Calculated properties

According to ωB97M-V//ωB97X-D3(BJ), the gas-phase dissociative ionization e⁻ + Pt(NH2)(acac) → Pt(acac)⁺ + NH2 + 2 e⁻ (acac: acetylacetonato) (remark: not checked against measurements) has a thermochemical threshold Eth(0 K) of 10.56 eV. At the r2SCAN-D4//ωB97X-D3(BJ) level, the gas-phase dissociative ionization e⁻ + In(NMe2)2 → In(NMe2) + NMe2⁺ (rearranged) + 2 e⁻ (remark: not checked against measurements) shows a thermochemical threshold Eth(0 K) of 6.65 eV. At the r2SCAN-D4//ωB97X-D3(BJ) level, the gas-phase dissociative ionization e⁻ + NbCl5(NCMe) → NbCl4(NCMe) + Cl⁺ + 2 e⁻ (NCMe: acetonitrile) (remark: not checked against measurements) shows a thermochemical threshold Eth(0 K) of 16.10 eV. At the r2SCAN-D4//ωB97X-D3(BJ) level, the gas-phase dissociative ionization e⁻ + Zr(OMe)4(SMe2) → Zr(OMe)4 + Me2S⁺ + 2 e⁻ (remark: not checked against measurements) shows a thermochemical threshold Eth(0 K) of 8.79 eV.